Calculated properties

amorphous InGaZnO4 of low density (4.75 g/cm³), O atom (neighbours Zn at 1.88 Å (which has 3 O), Zn at 1.92 Å (4 O), In at 2.08 Å (6 O); 2.48 Å from the defect) with the most spin in its sphere at interstitial H (charge 0; as H on metal; nearest metals Zn at 1.6 Å, In at 2.1 Å, Zn at 3.2 Å, In at 3.5 Å and Ga at 3.6 Å) | LAK on r2SCAN geometries (remark: a learned potential made the glass; the structure isn't a minimum in HSE06; this form is never the stable one in HSE06) | A_iso(¹⁷O) -44.0 MHz | principal ¹⁷O hyperfine coupling constant of smallest magnitude -13.0 MHz | intermediate-magnitude principal value of the ¹⁷O hyperfine tensor -14.0 MHz | largest-magnitude principal component of the oxygen-17 hyperfine interaction -105 MHz